DFT results

## AlAs (space group F4̄3m), Mn_Al at the As core of the 30° Shockley partial dislocation, Burgers vector 1/6⟨112⟩, line along ⟨110⟩, glide plane (111), core structure: glide set, with its core atoms paired along the line, one defect per 16.1 Å of line
DFT (r2SCAN) results
remark: this method missed its lab check in Si; includes the potential of a charged line, which depends on the cell
E_b to the dislocation (E_b > 0 attractive), E_F − E_VBM = 0.69 eV: 0.54 eV
E_b to the dislocation (E_b > 0 attractive), E_F − E_VBM = 1.05 eV: 0.54 eV